Simulation summary

Q: What does r2SCAN give for a Ga atom (bonded to 4 O; 3.11 Å from the defect) at interstitial H (charge +1; as a hydroxyl; nearest metals Ga at 2.4 Å, Ga at 2.7 Å, Ga at 3.1 Å, Ga at 3.3 Å and Ga at 3.3 Å) in glassy Ga₂O₃ (remark: such values missed their lab check; a learned potential made the glass)?
A: The quadrupole coupling C_Q of ⁷¹Ga is -21.6 MHz and the field-gradient asymmetry η is 0.18.

Q: What does HSE06 give for a S–vacancy defect pair (SAs–VGa) in ZB AsGa (charge -1, spin 1/2, about Cs symmetry)?
A: The net spin on all the As atoms is 0.85 electrons, the net spin on all the Ga atoms is 0.15 electrons and the net spin on all the S atoms is 0.00 electrons.